* cobalt hydroxyarsenate (Co2(AsO4)(OH)) (No. 58): HSE06 hybrid DFT calculated Eg^dir 3.52 eV